At the DFT-HSE06 level, Mo2SnS6 (P-3m1) (same cell size and shape as Hf2SnS6) shows a magnetization M of 0.4 μB/atom.

According to DFT-PBEsol, Ba2CdO3 (Immm) has a calculated minimum direct band gap of 1.771 eV.

At the DFT-PBEsol level, InB3N2As2 (Amm2) shows a density of 4.549 g/cm3, an avg. NN distance r_NN of 1.700 Å, a unit cell dimension a of 2.763 Å, a unit cell dimension b of 9.245 Å, a c lattice constant of 9.291 Å and an avg. 1NN shell distance (N site) of 1.859 Å.

According to rVV10, Sn5PbAs6 (Cm) (same cell size and shape as Sn5GeAs6) has a frequency of the lowest Γ-point optical mode (negative values denote imaginary frequencies) of 32.84 cm-1.

At the DFT-PBEsol level, Ga2Al3BN2As4 (Cm) (remark: doubtful: the cell and its end members may not have kept one structure) shows an enthalpy of mixing ΔH_mix from the P3m1 end members GaB2NAs2 and GaAl2NAs2 of 62.08 meV/atom.

At the DFT-r2SCAN level, WCu6Sn (P4/mmm) shows a formation enthalpy of 0.3 eV/atom.

According to DFT-r2SCAN, TaRuPtNi (Pmmm) has a formation enthalpy of -0.5 eV/atom.

According to DFT-PBEsol, SnAgIn (P4/nmm) has a volume per atom of 22 Å³/atom.

According to DFT-r2SCAN, V3Cr2W7 (Immm) (+3.6% (100) biaxial strain, out-of-plane dimension fixed) has a DOS within ~0.4 eV of E_F of 0.552 states/eV per atom, an E_strain of 67.98 meV/atom and a mean biaxial stress (tension positive) of 19.22 GPa.

According to PET-OMat-S (machine-learned potential), TiMo2Al9 (Fmmm) (remark: without LO-TO splitting) has a maximum zone-center phonon frequency (no LO-TO splitting) of 400 cm-1.

At the DFT-r2SCAN level, Pb2GeSSe2 (Imm2) shows a calculated band gap of 0.6 eV.

At the PET-OMat-S (machine-learned potential) level, KPt2Se3 (R-3m) shows an average lattice thermal conductivity at room temperature of 2.087 W m⁻¹ K⁻¹, a κ_ph(300 K) perpendicular to the c axis of 2.875 W m⁻¹ K⁻¹, a lattice thermal conductivity in the c direction at room temperature of 0.512 W m⁻¹ K⁻¹ and an isotopically pure lattice thermal conductivity κ_pure at room temperature, averaged over x, y and z of 2.137 W m⁻¹ K⁻¹.